Computed values

| compound | symmetry | case | theory | ⟨d(P–O)⟩ over 4 O neighbors of the defect P [Å] |
|---|---|---|---|---|
| ZrSiO4 | I41/amd | P on Si's site, charge +1, D2d symmetry | HSE06 at r²SCAN's lattice | 1.539 |